[LDA] B2 PtAl (space group Pm-3m): volume = 14.1 Å³ per atom